First-principles data

crystal & space group & theory & result \\
\hline
rhombohedral ScHfPTe & R3m & DFT (r2SCAN) & Sc 3d contribution to N(E$_F$) in states per eV per Sc atom 0.19; Hf 5d contribution to N(E$_F$) in states per eV per Hf atom 0.27; P 3p contribution to N(E$_F$) in states per eV per P atom 0.014; Te 5s contribution to N(E$_F$) in states per eV per Te atom 0.002; Te 5p contribution to N(E$_F$) in states per eV per Te atom 0.019 \\
monoclinic lanthanum platinum germanide La$_5$Pt$_2$Ge$_5$ & C2/m & DFT (r2SCAN) & volume per atom 25.4 Å³/atom \\